Compound; System; Method; Remark; Activation barrier (from the adsorbed state) [eV]; Transition-state energy (relative to the separated reactants) [eV]; Reverse barrier (from the adsorbed products) [eV]; Overall barrier (largest rise from any state to a later one, desorption included) [eV]
(101) α-cristobalite SiO2 bearing 4.9 NH2 groups per nm²; etch step (*O)3Si(NH2) + HF(g) + H2O(g) → (*O)3SiF + H2O(g) + NH3(g) (HF replacing NH2, with H2O as the proton's relay), 1.63 nm² cell; RPBE//r²SCAN+rVV10; "r2SCAN+rVV10 missed its lab check on barriers; the surface is metastable, as it has a lower form"; 0.88; 0.14; 1.14; 0.88